compound; system; functional; remark; adsorbate-induced vacuum level shift relative to the adsorbate-free surface [eV]
OH-terminated amorphous SiO2 (4.1 OH nm⁻²); adsorbed product of the step O-H* + Si2H6 → O-SiH3* + SiH4, θ = 0.69 nm⁻²; r2SCAN on r2SCAN+rVV10 geometries; "one small patch, and a learned potential made the glass; the surface is metastable, as it has a lower form; the product may have lower forms"; 0.06